Calculated properties

## Fd-3m Co3O4(110) on F-43m GaAs(110)
r2SCAN+rVV10 with HSE06 band edges results
valence offset (film less substrate): -1.70 eV
conduction offset (film less substrate): 0.193 eV

## P3121 Te(10-10) on Pnnm RuSb2(010), fit 2
r2SCAN+rVV10 with HSE06 band edges results
valence offset (film less substrate): 0.289 eV
conduction offset (film less substrate): 0.179 eV

## cubic BaZrO₃(100)/tetragonal PbF₄(001) heterojunction
r2SCAN+rVV10 with HSE06 band edges results
valence offset (film less substrate): 2.72 eV
conduction offset (film less substrate): 3.64 eV

## cubic MgAl₂O₄(111)/rhombohedral CaPtF₆(011̄2) heterojunction
r2SCAN+rVV10 with HSE06 band edges results
valence offset (film less substrate): 0.946 eV
conduction offset (film less substrate): 3.57 eV

## hexagonal ZnO(101̄0)/cubic LiCl(100) heterojunction
r2SCAN+rVV10 with HSE06 band edges results
valence offset (film less substrate): 1.05 eV
conduction offset (film less substrate): -4.33 eV

## trigonal MgBr₂(0001)/tetragonal CuInS₂(101) heterojunction
r2SCAN+rVV10 with HSE06 band edges results
valence offset (film less substrate): -2.06 eV
conduction offset (film less substrate): 2.21 eV

## cubic SiGe(110)/rhombohedral SbI₃(011̄2) heterojunction
r2SCAN+rVV10 with HSE06 band edges results
valence offset (film less substrate): 0.891 eV
conduction offset (film less substrate): -0.290 eV

## orthorhombic PtF₄(100)/cubic Si(110) heterojunction, lattice match 3
r2SCAN+rVV10 with HSE06 band edges results
valence offset (film less substrate): -0.432 eV
conduction offset (film less substrate): 1.75 eV

## cubic MgAl₂O₄(110)/orthorhombic Sb₂S₃(100) heterojunction
r2SCAN+rVV10 with HSE06 band edges results
valence offset (film less substrate): -2.17 eV
conduction offset (film less substrate): 3.32 eV

## Fm-3m NaBr(100) on R-3m RbDyS2(0001)
r2SCAN+rVV10 with HSE06 band edges results
remark: 4f levels left out
valence offset (film less substrate): -4.43 eV
conduction offset (film less substrate): -2.23 eV

## orthorhombic BaTiO₃(100)/fluorite CaF₂(110) heterojunction, lattice match 2
r2SCAN+rVV10 with HSE06 band edges results
valence offset (film less substrate): 2.82 eV
conduction offset (film less substrate): -3.16 eV

## cubic PbTe(110)/tetragonal CuInSe₂(110) heterojunction
r2SCAN+rVV10 with HSE06 band edges results
valence offset (film less substrate): -0.142 eV
conduction offset (film less substrate): -0.498 eV